| Formula | Symmetry | System | Theory | Remark | Result |
|---|---|---|---|---|---|
| nickel monophosphide (NiP) | #61 | (010) surface plane | the study of adsorption in HSE06 (starting from r²SCAN's structures) | - | adsorption energy E$_{ads}$ of COOH calculated with the HSE06 hybrid functional -0.71 eV |
| La$_3$Ni | #62 | (010) surface plane | the study of adsorption in HSE06 (starting from r²SCAN's structures) | - | adsorption energy E$_{ads}$ of COOH calculated with the HSE06 hybrid functional -2.71 eV; E$_{ads}$(COOH) − E$_{ads}$(HCOO) (HSE06) 1.946 eV; adsorption energy E$_{ads}$ of HCOO calculated with the HSE06 hybrid functional -4.65 eV |
| Cu$_3$Ag$_4$ | #139 | (001) surface plane | the study of adsorption in HSE06 (starting from r²SCAN's structures) | - | adsorption energy E$_{ads}$ of COOH calculated with the HSE06 hybrid functional 0.20 eV; E$_{ads}$(COOH) − E$_{ads}$(HCOO) (HSE06) 0.914 eV; adsorption energy E$_{ads}$ of HCOO calculated with the HSE06 hybrid functional -0.71 eV |
| TbNiZn | P-62m | (11-21) surface | the study of adsorption in HSE06 (starting from r²SCAN's structures) | on one of two sides that nearly tie | adsorption energy E$_{ads}$ of COOH calculated with the HSE06 hybrid functional -2.08 eV; E$_{ads}$(COOH) − E$_{ads}$(HCOO) (HSE06) 1.157 eV; adsorption energy E$_{ads}$ of HCOO calculated with the HSE06 hybrid functional -3.23 eV |
| AuZnAl | #216 | (111) surface plane | the study of adsorption in HSE06 (starting from r²SCAN's structures) | - | adsorption energy E$_{ads}$ of COOH calculated with the HSE06 hybrid functional -0.92 eV |
| Sr3Au3Al2 | Cmcm | (010) surface | the study of adsorption in HSE06 (starting from r²SCAN's structures) | - | adsorption energy E$_{ads}$ of COOH calculated with the HSE06 hybrid functional -1.37 eV; E$_{ads}$(COOH) − E$_{ads}$(HCOO) (HSE06) 1.916 eV; adsorption energy E$_{ads}$ of HCOO calculated with the HSE06 hybrid functional -3.29 eV |
| Ag$_7$Sn | #225 | (111) surface plane | the study of adsorption in HSE06 (starting from r²SCAN+rVV10's structures) | - | adsorption energy E$_{ads}$ of COOH calculated with the HSE06 hybrid functional 0.16 eV; E$_{ads}$(COOH) − E$_{ads}$(HCOO) (HSE06) 0.792 eV; adsorption energy E$_{ads}$ of HCOO calculated with the HSE06 hybrid functional -0.63 eV |